Task: estimate the DFT (LDA) result for an atomically thin sheet of In2 Se1 Te1 (uniaxially strained in-plane by +2%, normal to a shortest lattice vector) (remark: doubtful).
Answer: electron affinity 4.41 eV

Task: estimate the DFT-PBE result for Cu6InBi (Pmm2) (remark: doubtful).
Answer: longest distance from Cu to its first shell of neighbours 3.253 Å

Task: estimate the MACE-MPA-0 (machine-learned potential) result for C2 Ga1 In1 Mn6 (No. 123) (-1.5% (001) biaxial strain).
Answer: energy relative to the unstrained cell 5.619 meV/atom and mean in-plane stress, positive in tension -5.094 GPa

Q: What does DFT-PBEsol give for In3AsSb2 (Imm2)?
A: The lowest optical phonon at the zone centre (negative if imaginary) is 39.27 cm⁻¹.